Calculated properties

- Si(110):H, one H on each top Si atom, after substituting I for 9.6 H per nm², removal of one surface atom as SiI4(g), surface unit cell of 1.25 nm²: HSE06//r2SCAN+rVV10 (remark: not checked against measurements; a rebuilt layer, which a real surface needn't reach; an upper bound) lowest removal energy found among the sites, with any ligands supplied by the surface 2.03 eV
- O3 on 4H-SiC(000-1) terminated by one H atom per surface C atom, not dissociated, surface concentration 1.02E14 cm-2: r2SCAN+rVV10 (remark: the gap nearly closes, so it's sensitive to the cell and method) min. nonbonded d(O···H), O in adsorbate, H in surface 2.36 Å, largest change in O-O bond length on adsorption 0.036 Å
- GaP, Mg_Ga-V_P associate, charge -3, spin 1/2, about Cs symmetry, nucleus: P with 4 Ga at 2.33 to 2.43 Å, 2.43 Å from the atom with the most spin, mean of 2 alike: PBEsol on HSE06 geometries (remark: the isotropic part lacks core polarization; in a test radical the isotropic part was over 25% off the all-electron value) A_iso(³¹P) 62.4 MHz, ³¹P dipolar HFC A_dip (A∥ = A_iso + 2A_dip) 7.16 MHz
- the gas-phase protolysis ScH2Cl + H2 → ScH3 + HCl: collision-limit rate theory on CCSD(T)//ωB97X-D3(BJ) (remark: the same calculation in ωB97M-V missed its lab check on rates; no saddle was found, and the real rate may be far lower) upper limit to log₁₀ k at 100 °C (high-pressure limit, k in cm³ molecule⁻¹ s⁻¹) -40.1, upper limit to log₁₀ k at 200 °C (high-pressure limit, k in cm³ molecule⁻¹ s⁻¹) -33.5, upper limit to log₁₀ k at 300 °C (high-pressure limit, k in cm³ molecule⁻¹ s⁻¹) -29.2, upper limit to log₁₀ k at 400 °C (high-pressure limit, k in cm³ molecule⁻¹ s⁻¹) -26.1
- SiHCl3 adsorbed on low-cristobalite SiO2(101) with a surface F density of 4.9 nm⁻², not dissociated, surface concentration 0.61E14 cm-2: RPBE-D3//r2SCAN+rVV10 (remark: not checked against measurements) adsorption energy (negative if bound) -0.32 eV
- B2H6 adsorbed on Ge(100)-(2×1) with one OH and one H per dimer, all OH on the same side of the row, not dissociated, surface concentration 0.78E14 cm-2: RPBE-D3//r2SCAN+rVV10 (remark: not checked against measurements) adsorption energy (negative if bound) -0.29 eV
- interstitially incorporated Ba in amorphous La2O3, +2 charge state, average over supercells: r2SCAN+rVV10 on r2SCAN geometries (remark: not checked against measurements; a learned potential made the glass; the glass settles at the lowest site, which raises the barrier; a lower path may be missing) migration energy barrier to a distance of 10 Å, referenced to the lowest site 4.11 eV
- pristine (010) facet of Pnma NiSi (smallest lattice constant b), surface Si atom (bonded to 4 Ni and Si, and to N of the adsorbate; 0.1 Å above the adsorbate-free surface's top heavy atom) beside intact adsorbed SiH2(NEt2)2, adsorbed at an areal density of 0.44/nm²: r2SCAN ΔSCF on r2SCAN+rVV10 geometries (remark: its lab check passed, but had no case like this; the thin slab distorts; the surface is metastable, as it has a lower form) binding energy of the Si 2p3/2 photoemission line (zero at the Fermi level, calibrated using one measured line) 100.13 eV, binding energy offset of the silicon 2p3/2 photoemission peak from the substrate's own peak 0.57 eV, ΔBE_initial(Si 2p3/2) vs. substrate peak 0.55 eV, Si 2p3/2 core-level shift from the substrate line (final-state part only) 0.02 eV
- single chromium atom on the (100) face of tungsten: RPBE (remark: the same calculation in r2SCAN+rVV10 missed its lab check on metal adatoms; functionals disagree on its spin) Ead, free-atom reference (negative for exothermic adsorption) -3.252 eV
- ZrHfO4 [#7], Sr_Hf-W_Hf associate, polar orthorhombic phase, Hf and Zr in alternate (001) planes, charge +1, spin 1/2, about C1 symmetry, nucleus: Sr with 8 O at 2.31 to 3.04 Å, part of the defect, 2.32 Å from the atom with the most spin: hybrid DFT (HSE06) (remark: this charge is never the stable one) ⁸⁷Sr QCC (eQV_zz/h) 30.7 MHz, η 0.79, integrated spin magnetization in the atom's Voronoi volume 0.021 electrons, s-projected spin magnetization within the atom's PAW sphere 0.008 electrons, p-orbital spin population in the atom's PAW sphere 0.013 electrons, d contribution to the site's PAW-sphere spin magnetisation 0.013 electrons
- AlN(10-10) fully covered with Al-NH2 and N-H groups (one NH2 per top Al, one H per top N), surface N atom (bonded to 2 H and Al, and to Mg of the adsorbate; donating an H bond to N; level with the adsorbate-free surface's top heavy atom) beside the adsorbed product of the step N-H* + MgCp2 → N-Mg(C5H5)* + CpH, adsorbed at an areal density of 1.08/nm²: r2SCAN ΔSCF on r2SCAN+rVV10 geometries (remark: its lab check passed, but had no case like this; the product may have lower forms) BE(N 1s) relative to E_vac of the surface prior to adsorption (single-line experimental calibration) 402.42 eV, binding energy offset of the nitrogen 1s photoemission peak from the substrate's own peak 1.55 eV, ΔBE_initial(N 1s) vs. substrate peak 0.50 eV, N 1s core-level shift from the substrate line (final-state part only) 1.05 eV
- Ar at the [001] Σ13 (510) symmetric tilt grain boundary in bcc Mo, 1 solute atom per 0.76 nm²: DFT (r2SCAN) (remark: not checked against measurements) segregation energy to the free surface, referenced to a substitutional solute in bulk Mo, most favourable site on either fracture surface (negative favours segregation) -8.60 eV
- GaN, Be_Ga-Mg_Ga associate, total magnetization (μB): 1 for q = -1, 0 for q = -2: DD-r2SCAN + one-dimensional multiphonon theory with HSE06 coupling (remark: the pair isn't bound at some charges; from an extrapolated curve; near or past the s-wave limit, so it only shows fast capture; such values missed their lab check badly, and real capture can be far faster) direct multiphonon-emission cross section for valence-band hole capture at room temperature, q = -2 3.6e-14 cm²
- H2_ad on the Al3Sc(111) facet terminated by both Al and Sc in the presence of 16.4 preadsorbed aluminum atoms per nm², 1.16 nm² surface supercell: rev-vdW-DF2 H–H bond length in the adsorbate 0.75 Å
- bare RuAl(110), ordered monolayer of the phosphonic acid C12H27O3P (R-PO(OH)2 → RPO3H* + ½ H2, R = dodecyl), 3.99 molecules per nm², 1 per cell: rev-vdW-DF2 (remark: this kind of calculation missed its lab check; r2SCAN+rVV10's magnetism here may be an artefact) monolayer height, measured from the uncoated surface's highest atom to the molecules' highest atom with H omitted 14.4 Å
- InGaZnO4 (R3m) with B on 11.1% of the In sites (1.4×10²¹ cm⁻³), crystal with Ga and Zn in separate layers, periodic array of neutral dopants, at the undoped r2SCAN lattice, site symmetry m, no spin-orbit coupling: HSE06 on r2SCAN geometries (remark: not checked against measurements; another form is close in energy, and other methods may prefer it) number of free carriers per dopant atom in the host bands 0.00, calculated E_LUMO − E_HOMO of the doped cell over the sampled k-points 2.942 eV
- P42/nmc tetragonal Hf0.5Zr0.5O2, K on 6.25% of cation sites, compensating O vacancies on 4.69% of O sites, unstressed, disorder represented by a single Hf15Zr15K2O61 quasirandom cell: hybrid DFT (HSE06) (remark: not checked against measurements; the tetragonal cell is distorted, and is tetragonal only on average) short lattice constant of the pseudocubic cell 5.118 Å, bpc (apc ≤ bpc ≤ cpc) 5.121 Å, long-axis lattice parameter of the pseudocubic cell 5.164 Å
- (001)-oriented polar orthorhombic HfO2 (space group Pca2_1) between short-circuited nitrogen-terminated NbN(111) electrodes, abrupt monodomain MFM stack, ferroelectric of 8 cation layers, rs-NbN strained to its lattice, P with respect to cubic fluorite: PBEsol with a finer k-mesh on r2SCAN+rVV10 geometries (remark: the same calculation in r2SCAN+rVV10 missed its lab check; an electrode reconstructed; includes any change in the interface's bonding) electron barrier with polarization pointing away from the electrode minus that with it pointing toward the electrode -1.35 eV
- Si-Cl bond cleavage in Si(SiH3)3-Cl (cluster model of halogen-etched Si) by aqueous HF2⁻, no extra explicit H2O, [etchant] = 1 M, associative mechanism: DLPNO-CCSD(T)/CBS//B3LYP-D4 plus ωB97M-V/SMD solvation (remark: this method missed its lab check; rough, as its top isn't a saddle; with so few waters the barrier may be far off) effective activation Gibbs energy at 25 °C (maximum rise above the lowest preceding minimum, reactants included) 28.0 kJ/mol, decadic logarithm of the Eyring–Polanyi rate per bond in s⁻¹ at 25 °C with etchant at 1 mol dm⁻³ 7.9
- β-Si3N4(0001) with 6.0 NH2 and 6.0 NH per nm², band of the rock of CH3 bonded to C (mixed with the rock of CH2 bonded to C and N; the lower in wavenumber of 2 such; 2 modes per cell) at the reacting site after the step N-H* + Hf(NEtMe)4 → N-Hf(NEtMe)3* + HNEtMe, 1.5 nm² cell: r2SCAN+rVV10 (remark: not checked against measurements; the product may have lower forms) out-of-plane IR intensity per cell 0.7 km/mol
- reaction Al(CH3)(Cp)* → Al(CH3)* + (Cp)* on Al/Cu-terminated η2-CuAl(001) (axes b < c < a): RPBE//rev-vdW-DF2 (remark: this method puts whole depositions too far uphill) reaction energy for separately adsorbed reactants and products -0.58 eV
- AlTi2N [#194], Au diffusion by exchange with a vacancy, replacing aluminum, with an aluminum-site vacancy as its partner: RPBE on r2SCAN geometries (remark: the same calculation in r2SCAN missed its lab check) activation energy of diffusion at a fixed vacancy concentration 0.70 eV
- an N vacancy with added H and F near the interface of Si3N4 on Si(001), 0.1 Å into the Si from interface 1: hybrid DFT (HSE06) (remark: one site in one model; this method missed its lab check) thermodynamic charge-state transition energy (+1/0) from the top of the silicon valence band 0.66 eV
- the aqueous cleavage of the Si-Si bond of SiF3-SiH3 (a cluster model of silicon) by HF2⁻ with NH4⁺, 3 further explicit waters, etchant at 1 mol/L, its parts already together, associative path: ωB97M-V/C-PCM//B3LYP-D4 (remark: this method missed its lab check; the change with temperature is unreliable) log10 of the Eyring rate constant per bond (s⁻¹) at 80 °C and 1 M preassociated etchant 2.0